DFT results

N diffusion along the Σ7 (0001) twist grain boundary in hcp Ru by RPBE (remark: the same calculation in r2SCAN missed its lab check) → energy of the substitutional N above the most stable state of N there 1.52 eV, energy of the interstitial N above the most stable state of N there 0.00 eV